First-principles data

* Sm2MgO4 (Pbam): r2SCANh (remark: 4f moments left out) total magnetic moment per atom 0.0 μB per atom
* Y2Mn2Te5 (P-4m2, No. 115): r2SCAN+rVV10 (remark: the magnetic order is undecided) total magnetic moment per atom 0.1 μB per atom
* CaAuInO4 (C2/c, No. 15): r²SCAN total magnetic moment per atom 0.0 μB per atom
* Pd5Ag2Si3 (P1): r²SCAN total magnetic moment per atom 0.0 μB per atom
* thulium(II) telluride (TmTe) (P63/mmc, No. 194): r²SCAN (remark: 4f moments left out) total magnetic moment per atom 0.2 μB per atom
* LaYSc2O6 (Pmn21): r²SCAN total magnetic moment per atom 0.0 μB per atom
* TcCCl7 (C2/m, No. 12): r2SCAN+rVV10 total magnetic moment per atom 0.0 μB per atom
* LaTaCuSi (Cmcm): r²SCAN total magnetic moment per atom 0.0 μB per atom